interstitial N2 in a-InGaZnO4 (cooling rate 270 K/ps) (sites beside voids, averaged) was studied in r2SCAN + transition-state theory (remark: a learned potential made the glass; not checked against measurements; a lower hop is often missed; one hop doesn't show how mobile it is), where its log10 of the lowest-barrier hop's rate per second (charge 0, N2 moves to another place, at 100 °C) equals -13.2, its log10 of the lowest-barrier hop's rate per second (charge 0, N2 moves to another place, at 250 °C) equals -5.9 and its log10 of the lowest-barrier hop's rate per second (charge 0, N2 moves to another place, at 400 °C) equals -1.9.
H_i in a-In-Si-O (In:Si = 14:1) (averaged over sites) was studied in HSE06 + transition-state theory with r2SCAN prefactors (remark: a learned potential made the glass; not checked against measurements), where its log10 of the lowest-barrier hop's rate per second (charge +1, the proton moves to another O, at 100 °C) equals 5.9, its log10 of the lowest-barrier hop's rate per second (charge +1, the proton moves to another O, at 250 °C) equals 7.9 and its log10 of the lowest-barrier hop's rate per second (charge +1, the proton moves to another O, at 400 °C) equals 9.0.